Calculated properties

Bi3Sb3Se4Te5 [P1], As substituting for Se (next to 3 Bi), 1 in 8; DFT (r2SCAN) (remark: doubtful: it includes the strain energy of another functional's geometry); substitution energy 1.20 eV
hafnium tin selenide (Hf3SnSe8), two-dimensional crystal; DFT-PBE (remark: doubtful: it includes the strain energy of another functional's geometry); energy of mixing from SnSe2 and HfSe2 as such sheets 35.54 meV/atom
C11b molybdenum disilicide, neutral Si vacancy (V(Si)), Si-rich limit, 27-atom supercell; DFT-PBEsol; formation energy 3.38 eV
zirconia (ZrO2), (100) surface slab, ca. 8 Å thick, outermost oxygen exchanged for sulfur; PBE0@PBE; computed band gap 3.23 eV
monoclinic gallium aluminum antimonide (Ga5AlSb6) [P2], neutral Ga vacancy (V(Ga)) (site 3 of 3), 24-atom host supercell; DFT-PBEsol; mean outward shift of the defect site's first shell of neighbours -0.309 Å; largest shift of a host atom 0.344 Å
monoclinic Ga3In3S2Se4 [Cm]; PBE+D3(BJ); electron effective mass 0.11 m_e
tetragonal hafnium zirconium oxide (Hf3ZrO8) [I-42m], neutral H in an interstitial position (H(i)), 24-atom host supercell; DFT-PBE; largest shift of a host atom 0.507 Å
hexagonal Ti2Ga intermetallic [P6_3/mmc], (10-10) surface, 15.5 Å thin film; vdW-DF-C09; computed band gap 0.00 eV
tetragonal vanadium aluminum oxide (V2AlO4) [I4_1/amd]; DFT-PBE; lattice constant a 5.841 Å; lattice constant c 8.320 Å
trigonal copper gallium aluminum oxide (Cu2GaAlO4) [P-3m1], neutral antisite Cu on the Ga sublattice (Cu(Ga)), -1.2% biaxial (0001) strain, 32-atom supercell, elemental reference states; PBE+D3 (remark: doubtful: it includes the strain energy of another functional's geometry); formation energy 3.61 eV
orthorhombic yttrium scandium nitride (Y2Sc3N5) [Immm]; PET-OMat-S (machine-learned potential); volume 12.9 Å³/atom
AlSb [F-43m], (110) surface, 17.6 Å film; PBEsol+D3(BJ); ionization potential 4.83 eV [experimental value: ionisation energy 5.22 eV (single crystal, (110) face, 2e+17 carriers per cm³, 300 K, p-type, photoemission threshold)]